DFT results

## ScInSe$_2$ (R$\bar{3}$m)
r2SCAN+rVV10 shifted to the HSE06 gap results
theoretical blueshift of the absorption onset from the bandgap: 1.44 eV
direct absorption edge (α = 10 μm⁻¹): 2.38 eV
absorption coefficient at 589 nm from direct transitions: 1.9 per μm
η$_{max}$ of an ideal 0.5 μm thick solar cell (direct transitions only): 3.1 %

## BaScBS4 (P21/m)
r2SCAN shifted to the HSE06 gap results
theoretical blueshift of the absorption onset from the bandgap: 0.47 eV
direct absorption edge (α = 10 μm⁻¹): 3.65 eV
absorption coefficient at 589 nm from direct transitions: 0.00 per μm
η$_{max}$ of an ideal 0.5 μm thick solar cell (direct transitions only): 6.6 %

## FeP$_2$O$_7$ (P$\bar{1}$)
r2SCAN+U shifted to the HSE06 gap results
theoretical blueshift of the absorption onset from the bandgap: 0.03 eV
direct absorption edge (α = 10 μm⁻¹): 2.24 eV
absorption coefficient at 589 nm from direct transitions: 2.7 per μm
η$_{max}$ of an ideal 0.5 μm thick solar cell (direct transitions only): 21.9 %

## Y2MnO2Se2 (Cmc21)
r2SCAN shifted to the HSE06 gap results
theoretical blueshift of the absorption onset from the bandgap: 0.08 eV
direct absorption edge (α = 10 μm⁻¹): 2.79 eV
absorption coefficient at 589 nm from direct transitions: 0.00 per μm
η$_{max}$ of an ideal 0.5 μm thick solar cell (direct transitions only): 7.8 %

## MnTiMoO$_6$ (P4$_2$nm)
r2SCAN+U shifted to the HSE06 gap results
theoretical blueshift of the absorption onset from the bandgap: 0.19 eV
direct absorption edge (α = 10 μm⁻¹): 1.77 eV
absorption coefficient at 589 nm from direct transitions: 25 per μm
η$_{max}$ of an ideal 0.5 μm thick solar cell (direct transitions only): 27.2 %

## PbS (I4/mmm)
r2SCAN shifted to the HSE06 gap + SOC results
theoretical blueshift of the absorption onset from the bandgap: 0.60 eV
direct absorption edge (α = 10 μm⁻¹): 1.76 eV
absorption coefficient at 589 nm from direct transitions: 14 per μm
η$_{max}$ of an ideal 0.5 μm thick solar cell (direct transitions only): 16.4 %

## Rb$_2$Mg$_3$NbF$_{12}$ (R$\bar{3}$m)
r2SCAN shifted to the HSE06 gap results
theoretical blueshift of the absorption onset from the bandgap: 4.02 eV
direct absorption edge (α = 10 μm⁻¹): 8.49 eV
absorption coefficient at 589 nm from direct transitions: 0.00 per μm
η$_{max}$ of an ideal 0.5 μm thick solar cell (direct transitions only): 0.1 %

## Ba$_2$OsO$_5$(OH) (Cm)
r2SCAN shifted to the HSE06 gap results
theoretical blueshift of the absorption onset from the bandgap: 0.04 eV
direct absorption edge (α = 10 μm⁻¹): 2.33 eV
absorption coefficient at 589 nm from direct transitions: 2.5 per μm
η$_{max}$ of an ideal 0.5 μm thick solar cell (direct transitions only): 23.5 %

## Ba$_2$N$_2$Se (C2/c)
r2SCAN+rVV10 shifted to the HSE06 gap results
theoretical blueshift of the absorption onset from the bandgap: 0.16 eV
direct absorption edge (α = 10 μm⁻¹): 1.70 eV
η$_{max}$ of an ideal 0.5 μm thick solar cell (direct transitions only): 27.5 %

## Mn3O4F2 (C2/m)
r2SCAN+U shifted to the HSE06 gap results
theoretical blueshift of the absorption onset from the bandgap: 0.21 eV
direct absorption edge (α = 10 μm⁻¹): 2.28 eV
absorption coefficient at 589 nm from direct transitions: 1.6 per μm
η$_{max}$ of an ideal 0.5 μm thick solar cell (direct transitions only): 19.2 %

## DyMnO$_3$ (P6$_3$cm)
r2SCAN+U shifted to the HSE06 gap results
remark: 4f levels left out
theoretical blueshift of the absorption onset from the bandgap: 0.01 eV
direct absorption edge (α = 10 μm⁻¹): 3.97 eV
absorption coefficient at 589 nm from direct transitions: 0.00 per μm
η$_{max}$ of an ideal 0.5 μm thick solar cell (direct transitions only): 10.3 %

## Ba$_2$Cu$_2$SeSF$_2$ (P4mm)
r2SCAN shifted to the HSE06 gap results
theoretical blueshift of the absorption onset from the bandgap: 0.23 eV
direct absorption edge (α = 10 μm⁻¹): 3.49 eV
absorption coefficient at 589 nm from direct transitions: 0.00 per μm
η$_{max}$ of an ideal 0.5 μm thick solar cell (direct transitions only): 6.1 %

## NaCeTi$_2$O$_6$ (Pmn2$_1$)
r2SCAN+U shifted to the HSE06 gap results
theoretical blueshift of the absorption onset from the bandgap: 0.04 eV
direct absorption edge (α = 10 μm⁻¹): 4.46 eV
absorption coefficient at 589 nm from direct transitions: 3.9 per μm
η$_{max}$ of an ideal 0.5 μm thick solar cell (direct transitions only): 22.6 %

## KBeVSe3 (Cmcm)
r2SCAN shifted to the HSE06 gap results
theoretical blueshift of the absorption onset from the bandgap: 0.11 eV
direct absorption edge (α = 10 μm⁻¹): 1.34 eV
absorption coefficient at 589 nm from direct transitions: 3.1 per μm
η$_{max}$ of an ideal 0.5 μm thick solar cell (direct transitions only): 29.4 %

## LiCuU2O2Se2 (P-4m2)
r2SCAN shifted to the HSE06 gap results
theoretical blueshift of the absorption onset from the bandgap: 0.11 eV
direct absorption edge (α = 10 μm⁻¹): 1.62 eV
absorption coefficient at 589 nm from direct transitions: 30 per μm
η$_{max}$ of an ideal 0.5 μm thick solar cell (direct transitions only): 29.6 %

## CeNp$_3$O$_8$ (Cmmm)
r2SCAN shifted to the HSE06 gap results
theoretical blueshift of the absorption onset from the bandgap: 0.07 eV
direct absorption edge (α = 10 μm⁻¹): 2.14 eV
absorption coefficient at 589 nm from direct transitions: 4.6 per μm
η$_{max}$ of an ideal 0.5 μm thick solar cell (direct transitions only): 20.7 %